{"compound": "nonpolar o-phase (Pbcn) HfO2 (111) film with 5 layers of metal ions and vacuum on both sides", "system": "indexed on a 4.9 × 5.7 × 5.2 Å cell, with 2 H2O taken up on each face per 48 Å² cell", "method": "r²SCAN+rVV10", "remark": "this method missed its lab check", "surface formation energy (mean of both faces, relative to the crystal and free H2O at 0 K) [J/m²]": 0.37, "E_ads per H2O on the clean slab (negative if exothermic) [eV]": -2.014}
{"compound": "unsupported (101) nanosheet comprising 6 cationic layers of orthorhombic Pca21-ZrO2", "system": "polar axis c, 1×2 cell, with 1 × (O²⁻ added on the positive face and O²⁻ taken off on the negative face) per 74 Å² cell", "method": "HSE06 on r²SCAN+rVV10 geometries", "remark": "not checked against measurements", "surface formation energy (mean of both faces) [J/m²]": 1.62, "relative energy ΔE referenced to monoclinic P21/c bulk [meV per cation]": 686.3, "energy of the parent bulk crystal relative to the bulk monoclinic (P21/c) phase [meV per cation]": 62.7, "reaction energy per pair of charges placed on the surfaces, relative to the clean slab (negative if favourable) [eV]": -0.660, "vacuum level step across the film (positive-polarization side minus negative-polarization side) [eV]": 0.33, "ionization energy shift with respect to the bare film (referenced to the bulk band edge, average of both faces) [eV]": 0.14}
{"compound": "substrate-free Hf0.5Zr0.5O2 film 5 cation layers thick, cut parallel to the (-111) plane of the monoclinic P21/c crystal", "system": "Hf and Zr in alternate planes, with 1 × (O replaced by 2 F) on each face per 44 Å² cell", "method": "one-shot HSE06 on r²SCAN+rVV10 orbitals and geometries", "remark": "not checked against measurements", "surface formation energy (mean of both faces, relative to the crystal and free HF and H2O at 0 K) [J/m²]": 0.28, "relative energy (references: monoclinic P21/c bulk, free HF and free H2O, 0 K) [meV per cation]": 78.2, "reaction energy relative to the bare film per O replaced by 2 F, consuming HF and releasing H2O (negative if favorable) [eV]": -2.187, "ionization energy shift with respect to the bare film (referenced to the bulk band edge, average of both faces) [eV]": 0.16}
{"compound": "suspended 6-cation-layer-thick TiO2 membrane cut parallel to the (001) plane of anatase (I41/amd)", "system": "2×2 cell, with 1 × (3 O replaced by 2 N) on each face per 57 Å² cell", "method": "PBEsol on r²SCAN+rVV10 geometries", "remark": "not checked against measurements", "surface formation energy (mean of both faces, relative to the crystal and free NH3 and H2O at 0 K) [J/m²]": 2.23, "formation energy from the clean slab per 2 N substituted for 3 O (NH3 consumed, H2O released, negative if exothermic) [eV]": 4.013, "absolute value of the vacuum-level discontinuity across the film [eV]": 0.00}